AuLi4 intermetallic (I4/mmm), at the lattice parameters of AuMg4; HSE06 (remark: doubtful: it relaxed to a cell whose proportions differ from the given one's by over 8%); electronic density of states near the Fermi level (within about 0.2 eV): 0.321 states/eV per atom
Ta2SiC (R-3m); PBEsol; electronic density of states near the Fermi level (within about 0.2 eV): 0.646 states/eV per atom; Fermi-surface average of v_F: 5.188 10⁵ m/s; unscreened plasma energy averaged over polarisation directions: 6.495 eV; intraband plasma frequency ω_p (E ∥ ab): 6.720 eV; ħω_p,c: 6.019 eV; direction-averaged ρλ: 7.297 10⁻¹⁶ Ω m²
ScPt5Al2 (I4/mmm); LDA+U+SOC; electronic density of states near the Fermi level (within about 0.2 eV): 0.213 states/eV per atom
HfAuZn2 intermetallic (F-43m); TM; electronic density of states near the Fermi level (within about 0.2 eV): 0.325 states/eV per atom; Fermi-surface average of v_F: 7.180 10⁵ m/s
omega-tantalum (P6/mmm); r²SCAN+SOC; electronic density of states near the Fermi level (within about 0.2 eV): 1.014 states/eV per atom
Fe4Y2Si3Ge (Amm2); MS1; electronic density of states near the Fermi level (within about 0.2 eV): 0.802 states/eV per atom
NbZr3 intermetallic (Pmm2); rVV10; electronic density of states near the Fermi level (within about 0.2 eV): 1.175 states/eV per atom; Fermi-surface average of v_F: 3.423 10⁵ m/s
Heusler HfPd2Sn (Fm-3m), +1.6% biaxial strain in the (001) plane, other dimensions held; LDA; electronic density of states near the Fermi level (within about 0.2 eV): 0.408 states/eV per atom; Fermi-surface average of v_F: 5.228 10⁵ m/s; energy relative to the unstrained structure: 8.893 meV/atom; mean biaxial stress (tension positive): 5.221 GPa
BaPt2In2 (I4/mmm), at 3 GPa; r²SCAN+SOC; electronic density of states near the Fermi level (within about 0.2 eV): 0.556 states/eV per atom
CaMgIn intermetallic (P4/nmm), under 1 GPa; vdW-DF-cx; electronic density of states near the Fermi level (within about 0.2 eV): 0.447 states/eV per atom
TaAgCo2 intermetallic (P4/mmm); PBEsol (remark: doubtful: the average over energy may be far from the value at the Fermi level itself, and can even change the other way); electronic density of states near the Fermi level (within about 0.2 eV): 0.472 states/eV per atom
AuGeAs2 (C2/m), under 20 GPa; r²SCAN-L; electronic density of states near the Fermi level (within about 0.2 eV): 0.322 states/eV per atom